DFT results

Calculations on the (010) surface of Cu2CdGeSTe3 (Cm) (12.7 Å film) with BEEF-vdW (remark: doubtful: it includes the strain energy of another functional's geometry) yield a surface energy of 0.40 J/m². With hybrid DFT (HSE06), we obtain for a (0001) slab of trigonal Rh2Sc3 (No. 164) (thickness t = 16.6 Å) (remark: doubtful: it includes the strain energy of another functional's geometry) a surface energy of 1.03 J/m². With PET-MAD-S 1.6 (machine-learned potential), we obtain for a (111) slab of cubic GaTi3 (No. 221) (thickness t = 13.7 Å) a surface energy of 2.04 J/m². Calculations on the (010) surface of Rh6CuAl5 (Cmmm) (12.6 Å film) with DFT-PBEsol yield a surface energy of 2.34 J/m². With DFT-PBEsol, we obtain for a (101) slab of tetragonal CoRhP (No. 129) (thickness t = 9.0 Å) a surface energy of 2.32 J/m². With hybrid DFT (HSE06), we obtain for a (100) slab of tetragonal Al3Ga2As3Sb2 (No. 119) (thickness t = 6.2 Å) a surface energy of 0.69 J/m². With DFT (r2SCAN), we obtain for the (100) surface of LaBiO2Te (I4mm) (6.1 Å film) a surface energy of 0.95 J/m². With SevenNet-0 (machine-learned potential), we obtain for the (10-10) surface of HfPd3Al2 (P-3m1) (3.8 Å film) a surface energy of 1.76 J/m².